Simulation summary

Calculations on Cu$_{2}$Ag$_{2}$Pd$_{3}$ (No. 12) with PET-OMat-S (machine-learned potential) yield a formation energy of -0.06 eV/atom.